* Al₂SiO₅ [C2/c, monoclinic]: GGA-PBE closest interatomic contact involving aluminum 1.805 angstrom